Calculations on an extra Rh atom in amorphous Ti38B25N37 (relaxed from the largest voids, mean over sites) with PBEsol on r2SCAN geometries (remark: the same calculation in r2SCAN missed its lab check; a learned potential made the glass; some hops end in hardly any well; single hops understate the barrier to diffusion) yield a minimum single-hop barrier of 1.02 eV and a solution energy at the transition state of the lowest-barrier hop (bulk Rh reference) of 0.90 eV.